Within RPBE, an ordered alloy with antimony at a site fraction x = 1/8 on the nitrogen sublattice of AlN (P6_3mc, #186) (hexagonal wurtzite, P3m1-symmetric Al8N7Sb simulation cell with no net charge) is found to have an average cell edge a reduced to the host unit cell of 3.308 Å and an average lattice parameter c referred to the host unit cell of 5.303 Å.

An ordered alloy with Al on 1 of 2 Ga sites in GaN (P63mc) (wurtzite structure, neutral GaAlN2 cell of symmetry P3m1, Al fills whole (0001) planes) was studied in RPBE, where its average cell edge a reduced to the host unit cell equals 3.193 Å and its average lattice parameter c referred to the host unit cell equals 5.178 Å.

Within PBEsol, an ordered alloy with antimony at a site fraction x = 1/16 on the silicon sublattice of Si (Fd-3m, #227) (Si15Sb (F-43m), uncharged cell) is found to have an average cell edge a reduced to the host unit cell of 5.488 Å.